Computed values

Dy6Co2Ga (Immm), (110) surface / r²SCAN / electron work function: 3.49 eV
BaMgVN3 (Cmcm) / r²SCAN / mean atomic volume: 13.8 Å³ per atom
C6 Cr3 Ge1 Te2 (P-6m2, hexagonal) / r²SCAN / formation energy from the elements: -0.09 eV atom⁻¹
Au3 Hf4 Pb7 Pt7 Sc3 Sn3 Th3 (R3m, rhombohedral) / r²SCAN+rVV10 / net magnetization: 0.00 μB/atom
Pt2Bi3 intermetallic (R-3, rhombohedral), (0001) surface plane / r²SCAN / electron work function: 4.20 eV
Ba1 Li1 Si2 Th1 Zn1 (P3m1, trigonal) / r²SCAN / D_calc: 5.69 g/cm³ / decomposition energy (negative if stable): 64 meV per atom / E_coh: 3.88 eV atom⁻¹ / DOS at EF: 0.42 per eV per atom
strontium zirconium nitride (SrZr4N5) (C2/m, monoclinic) / r²SCAN, for its lowest face / surface formation energy per unit area: 1.15 J m-2 / Φ: 1.71 eV
tantalum boride (Ta3B2) (P4/mbm, tetragonal), (310) surface plane / r²SCAN / electron work function: 4.26 eV
potassium hafnium zirconium nitride (KHf4Zr2N7) (R-3m, rhombohedral) / r²SCAN / computed band gap Eg: 0.00 eV
cesium barium telluride (Cs2BaTe2) (P-3m1, trigonal) / r²SCAN+rVV10 / shear modulus G: 8 GPa / Young modulus: 20 GPa
In2 P3 S6 Zr6 (C2/m, monoclinic) / r²SCAN / mean atomic volume: 22.5 Å³ per atom
kesterite copper zinc germanium sulfide (I-4, tetragonal) / HSE06 / net magnetization: 0.00 μB/atom
yttrium aluminum tungsten oxide (Y7AlW8O32) (P1, triclinic) / r²SCAN+U / mean atomic volume: 12.6 Å³ per atom
Zn47Cr15Zr2N64 (Cm) / r²SCAN / formation energy from the elements: -0.30 eV atom⁻¹
CoGa7Sb8 (F-43m) / r²SCAN+rVV10 / formation energy from the elements: -0.11 eV atom⁻¹
scandium chromate (Sc2Cr3O12) (Fmm2, orthorhombic) / r²SCAN+rVV10 / net magnetization: 0.00 μB/atom
thallium iridate pyrochlore, neutral O-site vacancy / r²SCAN / net magnetic moment of the vacancy supercell relative to the pristine supercell: -2.93 μB
rhodium palladium silicide (RhPd3Si2) (Pn-3m, cubic) / r²SCAN / shear modulus G: 70 GPa / Young modulus: 187 GPa
sodium octafluorotantalate (Na3TaF8) (C2/c, monoclinic) / r²SCAN / formation energy from the elements: -3.36 eV atom⁻¹
RbY3F10 (Fm-3m) / G₀W₀@r²SCAN / computed electronic energy gap Eg in the G0W0 approximation: 11.26 eV
RbPa3O8 (P-3m1) / r²SCAN+rVV10 / formation energy from the elements: -3.60 eV atom⁻¹
sodium zinc arsenide (NaZnAs) (P4/nmm, tetragonal) / G0W0 with spin-orbit coupling / computed band gap Eg: 1.39 eV
palladium platinum selenide (PdPtSe2) (P42/m, tetragonal) / r²SCAN / compression modulus: 118 GPa
Ti14SnV8CH3Se42 (R3, rhombohedral) / r²SCAN+rVV10 / formation energy from the elements: -1.06 eV atom⁻¹